{"formula": "Ca2AgNi2V2O8(AsO4)", "sg": "I41/acd", "xc": "Boltzmann equation in r2SCAN+U", "remark": "without scattering by spins", "ratio of κph along the most conductive direction to that along the least conductive (300 K, Boltzmann equation, r²SCAN+U)": 1.03, "κ_lat along the lowest-conductivity axis (T = 300 K, BTE, r²SCAN+U) [W m⁻¹ K⁻¹]": 2.88, "orientation-averaged phonon thermal conductivity at room temperature from r²SCAN+U Boltzmann transport calculations [W m⁻¹ K⁻¹]": 2.90}